| formula | system | method | remark | gain of s electrons in the atom's sphere (relative to the same atom without the defect) |
|---|---|---|---|---|
| a-GaZnO (Ga:Zn = 1:1) | Ga atom (with a share of the trapped electrons; neighbours O at 1.83, 1.87 and 1.92 Å; nearest metal Zn at 2.48 Å; 1.68 Å from the defect) at an O vacancy (charge 0; the missing O was bonded to 1 Ga and 2 Zn; nearest metals Zn at 1.4 Å, Ga at 1.7 Å, Zn at 1.9 Å, Ga at 3.1 Å and Ga at 3.4 Å) | r2SCAN | a learned potential made the glass | 0.07 |
| a-InGaO (In:Ga = 1:2) | In atom (with a share of the trapped electrons; neighbours O at 2.10, 2.38 and 2.54 Å; nearest metal Ga at 3.04 Å; 2.52 Å from the defect) at an O vacancy holding one H (charge -1; as H on metal; the missing O was bonded to 1 In and 3 Ga; nearest metals Ga at 1.7 Å, Ga at 1.9 Å, Ga at 2.2 Å, In at 2.5 Å and Ga at 3.4 Å) | r2SCAN | a learned potential made the glass; it may ionize in a larger cell; metals trap two of the electrons, and in HSE06 such forms are almost never as stable as charge +1 | 0.40 |